Q: What does HSE06 on r2SCAN geometries give for an O atom (bonded to 4 In; 2.88 Å from the defect) at an O vacancy holding two H (charge 0; as two H on metals; the missing O was bonded to 2 In and 1 Zn; nearest metals Zn at 1.9 Å, In at 2.2 Å, In at 2.4 Å, Zn at 3.2 Å and In at 3.4 Å) in amorphous In-Zn-O with In:Zn = 5:1 (remark: such values missed their lab check; a learned potential made the glass; the structure isn't a minimum in HSE06)?
A: The quadrupole coupling C_Q of ¹⁷O is -1.93 MHz.

Task: estimate the DD-PBE0 on HSE06 geometries result for C on O's site next to Mg on Zr's site in monoclinic ZrO2 in P21/c (charge +1, spin 1/2, on the O site with 3 Zr at a mean 2.09 Å, about C1 symmetry, nucleus: Zr with 7 O at 2.10 to 2.20 Å, 3.36 Å from the atom with the most spin) (remark: this charge is never the stable one).
Answer: quadrupole coupling eQVzz/h of ⁹¹Zr -30.0 MHz and net spin on the atom (in its Voronoi cell) 0.010 electrons

Q: What does PBEsol on HSE06 geometries give for a Si dangling bond (backed by three Si) with added F (charge 0; 0.1 Å into the amorphous HfO2 from the interface; nearest its centre are F at 0.8 Å, Si at 0.8 Å and Si at 2.7 Å) in a stack of HfO2-covered Si(001) (remark: atoms' shifts narrowly missed their lab check; one small model of the interface)?
A: The initial-state Si 2p binding-energy shift caused by the defect (one atom 0.8 Å from the defect's centre) is 0.89 eV, the initial-state Si 2p binding-energy shift caused by the defect (mean over 2 atoms 2.7 Å from the defect's centre) is -0.04 eV, the initial-state Si 2p binding-energy shift caused by the defect (one atom 2.8 Å from the defect's centre) is 0.03 eV, the initial-state O 1s binding-energy shift caused by the defect (one atom 3.1 Å from the defect's centre) is -0.10 eV, the initial-state O 1s binding-energy shift caused by the defect (one atom 3.2 Å from the defect's centre) is 0.02 eV and the initial-state O 1s binding-energy shift caused by the defect (one atom 3.4 Å from the defect's centre) is -0.07 eV.

Task: estimate the HSE06 result for a Re-for-Al substitution in monoclinic Al3 N4 Y1 in Cm (ordered alloy, Wyckoff position 2a, coordinated by 4 N at an average distance of 1.96 Å) (remark: a charge may not be stable).
Answer: emission width at 300 K (hole capture at charge +1) 0.66 eV

Q: What does PBEsol ΔSCF on r2SCAN+rVV10 geometries give for a surface Hf atom (bonded to 6 O, and to F of the adsorbate; 1.6 Å below the adsorbate-free surface's top heavy atom) beside intact adsorbed SiF2 on hydroxylated (-111) surface of monoclinic HfO2 with 2.3 terminal and 2.3 bridging OH groups per nm² (surface concentration Γ = 0.76 nm⁻²) (remark: its lab check passed, but had no case like this; its calibration, in a metal, may not carry over; less sure for a transition metal in a compound)?
A: The core-level Hf 4f7/2 binding energy (from the vacuum level of the adsorbate-free surface, calibrated to one measured line) is 21.36 eV.

Q: What does r2SCAN+rVV10 give for WCl5* on β-Ga2O3(010) fluorinated with 2.9 on-top and 8.7 bridging F per nm² (undissociated, 0.73 molecules/nm²) (remark: the surface is metastable, as it has a lower form; at best metastable, as a reacted form is lower in r2SCAN+rVV10; a bond of the surface opens)?
A: The shortest bond from adsorbate Cl to surface Ga is 2.25 Å, the shortest bond from adsorbate W to surface O is 1.78 Å and the largest change in W-Cl bond length on adsorption is 0.382 Å.

Q: What does r²SCAN give for an added chlorine atom in amorphous Ta50C25N25 (average over simulation cells, zero-point energy not included) (remark: not checked against measurements; a site's energy may be too low, if the glass itself settled; a most stable site has a host atom moved to another place, and a lower one may have been missed; the glass itself settled at a site, which makes this unsure; a learned potential made the glass)?
A: The solution energy at the most stable site (per atom, from Cl2 gas) is -0.67 eV.

Q: What does HSE06 give for a Si vacancy (V_Si) near the interface of a coherent Si0.5Ge0.5 film on Si(001) (7.5 Å into the Si from interface 1, Si coordination 4) (remark: one site in one model)?
A: The net spin moment (charge state +1) is 1 μB, the shortest distance across the vacancy, Si-Si (charge state +1) is 3.14 Å and the largest Hirshfeld spin of one atom, on Si (charge state +1) is 0.44 μB.

Task: estimate the HSE06 result for a Ba-for-In substitution in tetragonal ordered In0.5Al0.5P in P-4m2 (remark: a charge may not be stable; not checked against measurements).
Answer: transition level above valence band (+1/0) 0.58 eV, transition level below conduction band (+1/0) 1.69 eV, transition level above valence band (0/-1) 0.65 eV and transition level below conduction band (0/-1) 1.61 eV

Task: estimate the HSE06 ΔSCF on r2SCAN geometries result for a Ga atom (neighbours O at 1.93, 1.98, 2.00, 2.08 and 2.18 Å; H at 1.63 Å; nearest metal In at 3.12 Å; 1.63 Å from the defect) at interstitial H (charge -1; as H on metal; nearest metals Ga at 1.6 Å, Ga at 1.6 Å, Ga at 2.5 Å, Ga at 3.1 Å and Ga at 3.3 Å) in non-crystalline In–Ga–Zn oxide with [In]:[Ga]:[Zn] = 1:4:1 (remark: not checked against measurements; a learned potential made the glass; usually not the lowest form at this charge; includes a lasting rearrangement of the glass; without the cell's charged background, about 0.2 eV higher per unit of positive charge).
Answer: core-level Ga 2p binding-energy shift (relative to its element's mean in the defect-free film) -0.18 eV

Q: What does r²SCAN give for the (110) surface of CdSe in F-43m (19.5 Å slab, relaxed in the 1×1 cell, cut between atomic planes 2.17 Å apart, with Cd and Se outermost on both sides) (remark: may be a surface state)?
A: The depth of the highest filled level below the vacuum level is 5.98 eV.

Q: What does r2SCAN on r2SCAN+rVV10 geometries give for a surface W atom (bonded to 10 W, and to Cl of the adsorbate; level with the adsorbate-free surface's top heavy atom; one of 6 alike) beside the adsorbed product of the step TiCl3* → TiCl2* + Cl* (earlier: TiCl4 dissociates at its bond to Cl) on bare (110)-oriented tungsten surface (surface concentration Γ = 0.88 nm⁻²) (remark: the product may have lower forms)?
A: The Bader charge of W (ground state) is 0.14 e, the Bader charge of W (with the core hole, counting its charge) is -0.42 e and the range of the initial-state W 4f7/2 shifts over the like atoms (highest less lowest) is 0.08 eV.